{"formula": "Ga4Si2As2TeSe3", "sg": "P3m1", "xc": "vdW-DF3-opt2", "volume [Å³/atom]": 25.0}
{"formula": "KGaGeAs2", "sg": "R3m", "case": "(01-12) surface", "xc": "r²SCAN+rVV10", "remark": "may be polar", "surface energy [J/m2]": 0.56}